rev-vdW-DF2//r2SCAN+rVV10 predicts that the etch step *ReBr2 + *Br → ReBr3(g) (the Re is an adatom, and takes Br from the terrace) on Re(0001) with 3.8 Br per nm² on its terrace (1.05 nm² cell) (remark: not checked against measurements; other bonds change too; the open-shell product is less sure) has an overall energy barrier, desorption included (largest energy rise from any state to any later state) of 6.54 eV.
r2SCAN+rVV10 predicts that the reaction Si-H* + Hf(MeCp)2Me(OMe) → Si-Hf(MeCp)2(OMe)* + CH4 (ligand exchange on a hydrogen-ended surface) on H-passivated Si(100)-(2×1), each dimer atom bonded to one H (periodic surface cell, 1.18 nm²) (remark: not checked against measurements; includes a rearrangement after desorption) has an overall activation energy, largest rise from any state to a later one, with desorption included of 1.32 eV.